Compound	System	Functional	Remark	Ionic polarization from formal charges [μC/cm²]
rutile TiO2 with 1 Y for Ti and 1 interstitial H in 8 formula units	lowest arrangement found, stress-free, space group P1, the ideal rutile cell's axes a ≤ b	r²SCAN+rVV10	not checked against measurements; the cell is polar, so this may be a frozen ferroelectric's response; undoped rutile TiO2 comes out much too soft; includes local shifts around the defects	16.5